DFT results

crystal & symmetry & method & calculated least direct gap [eV] & calculated band gap with spin-orbit coupling [eV] \\
\hline
KPa2ScP4 & R-3m & r2SCAN & 0.32 & 0.10 \\
Zn7Ge(SH)8Cl8 & P1 & HSE06 & 4.40 & 4.20 \\